Computed values

At the r²SCAN level, ZnSnS2 [P4/mmm, No. 123] shows a ΔEf of -0.4 eV atom⁻¹.
According to GGA-PBE, NbTaLi2O6 [R3, No. 146] has a theoretical VBM–CBM gap of 4.1 eV.
At the rSCAN level, Sn8AuPd [C222, No. 21] (-1.6% equibiaxial strain in (010)) shows a near-Fermi-level density of states (DOS, window half-width ≈ 0.2 eV) of 0.364 states/eV per atom and a direction-averaged in-plane stress σip (positive for tension) of -1.293 GPa.
According to DFT-LDA, Re2O4Cl5 [P1, No. 1] (remark: doubtful) has a hole eff. mass (directional harmonic avg.) of 5.907 m_0.
According to GGA-PBEsol, W6BaO18 [P6mm, No. 183] has a theoretical VBM–CBM gap of 0.0 eV.
According to GGA-PBE, ordered Hf0.5Zr0.5N [C2/m, No. 12] (R-3m ordered phase) has a near-Fermi-level density of states (DOS, window half-width ≈ 0.4 eV) of 0.300 states/eV per atom.
According to GGA-PBE, Ru4RhCoAl6 [P4mm] (+2.25% biaxial strain in the (001) plane, other dimensions held) has an E_strained − E_unstrained of 18.49 meV per atom and a direction-averaged in-plane stress σip (positive for tension) of 9.049 GPa.
At the PET-OMat-S+D3(BJ) (machine-learned potential) level, Ga3InSe3S [P3m1, No. 156] (+3% shear, axes [11-20] and [0001]) shows an E_strained − E_unstrained of 0.647 meV per atom and a tangential stress of 0.270 GPa.
According to GGA-PBEsol, AgTi2 [I4/mmm, No. 139] (at p = 3 GPa) has a ΔV/V0 of -2.287 %.
At the PET-MAD-S 1.6 (machine-learned potential) level, AuSr2P [Cmcm, No. 63] shows a mean atomic volume of 31 Å³/atom.
According to PET-OMat-S (machine-learned potential), NbSiC2 [P3m1, No. 156] has an elastic modulus C44 of 12.72 GPa and a ν_VRH of 0.383.
At the GGA-PBE level, SnCu3Ag3Sb [Pmm2, No. 25] ((001) in-plane biaxial strain of +2%, no out-of-plane cell relaxation) shows a near-Fermi-level density of states (DOS, window half-width ≈ 0.2 eV) of 0.222 states/eV per atom.
According to PET-OMAD-S (machine-learned potential), AlGaIn2SbAs3 [Pmm2, No. 25] (uniaxially strained by -2% along [010]) has a mean atomic volume of 27 Å³/atom.
According to MACE-MPA-0 (machine-learned potential), Mg2CaBaO4 [P4/mmm, No. 123] has a bulk modulus of 88 GPa.
At the GGA-PBE level, Bi2Sr2O5 [P21/c, No. 14] shows a density ρ of 6.915 g/cc, a ⟨dNN⟩ of 2.202 Å, an a-axis length of 7.343 Å, a b lattice parameter of 7.056 Å, a unit-cell parameter c of 6.408 Å and a conventional unit cell angle β of 103.2 degrees. As measured, Bi2Sr2O5 (phase not stated) has a density of 6.628 g/cm³ (from XRD lattice parameters).
According to SevenNet-l3i5 (machine-learned potential), CdHg2SeTe2 [I-4m2, No. 119] (remark: without LO-TO splitting) has a highest optical phonon frequency at Γ of 144 cm-1.